Task: estimate the DFT (LDA) result for neutral Sc on the Fe site (ScFe) in ScFe₄Al₈ (space group I4/mmm) (supercell size: 26 atoms).
Answer: density of electronic states g(E) within roughly 0.4 eV on either side of the Fermi level 0.618 states/eV per atom, spin polarization around the Fermi energy -13.81 %, total spin moment per cell 6.839 μ_B and highest spin magnetic moment among all atomic sites 1.298 μ_B

Q: What does hybrid DFT (HSE06) give for a neutral H interstitial (Hᵢ) in SrAu₂In (space group P6₃/mmc) (supercell size: 32 atoms)?
A: The density of electronic states g(E) within roughly 0.4 eV on either side of the Fermi level is 0.355 states/eV per atom.

Q: What does DFT (PBEsol) give for V6Mo (space group P-1)?
A: The density of electronic states g(E) within roughly 0.4 eV on either side of the Fermi level is 1.393 states/eV per atom.

Q: What does HSE12s give for a neutral C interstitial (Cᵢ) in Ti₂PdIn (space group P4/mmm) (supercell size: 32 atoms)?
A: The density of electronic states g(E) within roughly 0.4 eV on either side of the Fermi level is 0.798 states/eV per atom.

Q: What does MS-PBEl give for Y2Sc2In2O (space group I4/mmm)?
A: The density of electronic states g(E) within roughly 0.4 eV on either side of the Fermi level is 0.495 states/eV per atom.

Q: What does hybrid DFT (HSE06) give for La7RuPt4 (space group Cm)?
A: The density of electronic states g(E) within roughly 0.4 eV on either side of the Fermi level is 0.599 states/eV per atom.

Task: estimate the DFT (r2SCAN) result for ZrTa₂Nb₃ (space group P4/mmm).
Answer: density of electronic states g(E) within roughly 0.4 eV on either side of the Fermi level 1.387 states/eV per atom

Q: What does TM give for Pd-site In (InPd) in L12 FePd₃ (1 out of 24)?
A: The density of electronic states g(E) within roughly 0.4 eV on either side of the Fermi level is 0.906 states/eV per atom, the spin polarization around the Fermi energy is -54.87 %, the total spin moment per cell is 33.48 μ_B and the highest spin magnetic moment among all atomic sites is 3.328 μ_B.

Q: What does hybrid DFT (HSE06) give for La₂Au₄AgGe₃ (space group P4̄m2)?
A: The density of electronic states g(E) within roughly 0.4 eV on either side of the Fermi level is 0.346 states/eV per atom.

Q: What does DFT (r2SCAN) give for Pt-site Ag (AgPt) (next to 4 Mn and 8 Pt) in YMnPt₆ (space group P4/mmm) (1 out of 24)?
A: The density of electronic states g(E) within roughly 0.4 eV on either side of the Fermi level is 0.668 states/eV per atom, the spin polarization around the Fermi energy is 5.23 %, the total spin moment per cell is 18.66 μ_B and the highest spin magnetic moment among all atomic sites is 4.239 μ_B.

Task: estimate the hybrid DFT (HSE06) result for ZrNi₆Al (space group P4/mmm).
Answer: density of electronic states g(E) within roughly 0.4 eV on either side of the Fermi level 0.484 states/eV per atom

Q: What does DFT (r2SCAN) give for Ga-site Cd (CdGa) in LaPdGaAl (space group R3m) (1 out of 8)?
A: The density of electronic states g(E) within roughly 0.4 eV on either side of the Fermi level is 0.664 states/eV per atom.

Task: estimate the r2SCAN+rVV10 result for W (space group Pm3̄n).
Answer: density of electronic states g(E) within roughly 0.4 eV on either side of the Fermi level 0.372 states/eV per atom

Q: What does optB86b-vdW give for Pt substituting for Sc in rock-salt ScSe (space group Fm-3m) (1 in 16)?
A: The density of electronic states g(E) within roughly 0.4 eV on either side of the Fermi level is 0.609 states/eV per atom.

Q: What does r2SCAN-L give for Li-site Mg (MgLi) in LiRuO₃ (space group R3̄c) (1 out of 8) (remark: doubtful: a missing or small moment may come from starting with too little spin, or none)?
A: The density of electronic states g(E) within roughly 0.4 eV on either side of the Fermi level is 0.639 states/eV per atom.

Q: What does r2SCAN+rVV10 give for MoPt₃Pd₃ (space group P6₃/m)?
A: The density of electronic states g(E) within roughly 0.4 eV on either side of the Fermi level is 0.820 states/eV per atom.

Q: What does r2SCAN+rVV10 give for TaCo₃ (space group I4/mmm)?
A: The density of electronic states g(E) within roughly 0.4 eV on either side of the Fermi level is 1.045 states/eV per atom.

Q: What does r2SCAN+SOC give for neutral Ag on the Sc site (AgSc) (next to 4 Ag and 9 Sc) in Sc₄RuAg (space group P4/mmm) (supercell size: 24 atoms)?
A: The density of electronic states g(E) within roughly 0.4 eV on either side of the Fermi level is 0.905 states/eV per atom.

Q: What does hybrid DFT (HSE06) give for neutral Ag on the In site (AgIn) (site 2 of 4) in Au₃Ag₅In₄ (space group P3m1) (supercell size: 48 atoms)?
A: The density of electronic states g(E) within roughly 0.4 eV on either side of the Fermi level is 0.249 states/eV per atom.

Q: What does DFT (r2SCAN) give for Sr₄Pd₈In₃Ga (space group Fmm2)?
A: The density of electronic states g(E) within roughly 0.4 eV on either side of the Fermi level is 0.358 states/eV per atom and the enthalpy of mixing ΔH_mix from the Pmmn end members SrPd₂In and SrPd₂Ga is 2.646 meV/atom.

Q: What does HISS give for the neutral Si vacancy (VSi) in Fe₁₃Si₃ (space group Pm3̄m) (supercell size: 32 atoms)?
A: The density of electronic states g(E) within roughly 0.4 eV on either side of the Fermi level is 0.244 states/eV per atom, the spin polarization around the Fermi energy is -9.41 %, the total spin moment per cell is 69.83 μ_B and the highest spin magnetic moment among all atomic sites is 3.166 μ_B.

Q: What does DFT (r2SCAN) give for the neutral Nb vacancy (Vac_Nb) in NbVMo₂ (space group Fm3̄m) (supercell size: 32 atoms)?
A: The density of electronic states g(E) within roughly 0.4 eV on either side of the Fermi level is 0.787 states/eV per atom.

Task: estimate the r2SCAN+SOC result for Ti₆AuGa₅ (space group Immm).
Answer: density of electronic states g(E) within roughly 0.4 eV on either side of the Fermi level 0.786 states/eV per atom

Q: What does DFT (PBEsol) give for neutral Mn on the Ge site (MnGe) in Mn₆Ge₂P (space group P6̄2m) (supercell size: 27 atoms) (remark: doubtful: it relaxed to a cell whose proportions differ from the given one's by over 8%)?
A: The density of electronic states g(E) within roughly 0.4 eV on either side of the Fermi level is 0.968 states/eV per atom, the spin polarization around the Fermi energy is 27.04 %, the total spin moment per cell is 27.01 μ_B and the highest spin magnetic moment among all atomic sites is 2.665 μ_B.

Task: estimate the hybrid DFT (HSE06) result for the neutral Se vacancy (VSe) (site 2 of 4) in Ta₂NbMoSe₈ (space group P6̄m2) (supercell size: 36 atoms).
Answer: density of electronic states g(E) within roughly 0.4 eV on either side of the Fermi level 0.378 states/eV per atom

Q: What does hybrid DFT (HSE06) give for Nb₂Pd₄InGa (space group Pmmm)?
A: The density of electronic states g(E) within roughly 0.4 eV on either side of the Fermi level is 0.513 states/eV per atom.

Q: What does hybrid DFT (HSE06) give for Zn-site Cu (CuZn) in Ba₂IrZnN (space group P4/mmm) (25% Cu-doped)?
A: The density of electronic states g(E) within roughly 0.4 eV on either side of the Fermi level is 0.393 states/eV per atom.

Q: What does DFT (r2SCAN) give for NbPtSi (space group Pnma)?
A: The density of electronic states g(E) within roughly 0.4 eV on either side of the Fermi level is 0.524 states/eV per atom.

Q: What does HISS give for NbB₂ (space group P3̄m1)?
A: The density of electronic states g(E) within roughly 0.4 eV on either side of the Fermi level is 0.277 states/eV per atom.

Task: estimate the DFT (r2SCAN) result for Y-site Lu (LuY) in LaY₂Ir₇Cu₂ (space group C2/m) (1 out of 6).
Answer: density of electronic states g(E) within roughly 0.4 eV on either side of the Fermi level 0.677 states/eV per atom

Q: What does WC give for a neutral C interstitial (Cᵢ) in Zr₅N₅O₂ (space group C2/m) (supercell size: 36 atoms)?
A: The density of electronic states g(E) within roughly 0.4 eV on either side of the Fermi level is 0.094 states/eV per atom.

Q: What does DFT (r2SCAN) give for W-site Mo (MoW) in ZrW₄O₁₂ (space group I4/mmm) (1 out of 8)?
A: The density of electronic states g(E) within roughly 0.4 eV on either side of the Fermi level is 0.276 states/eV per atom.